Task: estimate the r2SCAN meta-GGA result for monoclinic Ac2CuSnO6 (C2/m, no. 12).
Answer: E_f -2.6 eV per atom